DFT results

## diffusion of the pair of substitutional Ta and a vacancy on Al sites along the Σ5 (310)[001] symmetric tilt grain boundary in L12 Al3Sc
GGA-PBEsol results
remark: not checked against measurements
segregation energy referenced to the identical defect in bulk Al3Sc (negative values favor segregation): -2.43 eV

## O vacancy with 2 added F atoms near the monoclinic HfO2(001)/amorphous SiO2 interface, 0.6 Å into the a-SiO2 from interface 1
HISS results
remark: one site in one model; not checked against measurements
passivation reaction energy (negative if exothermic) exchanging atoms with F2 molecules (Fermi level at mid-gap of monoclinic HfO2): -6.91 eV
passivation reaction energy (negative if exothermic) from 2 HF, releasing H2 (Fermi level at mid-gap of monoclinic HfO2): -0.82 eV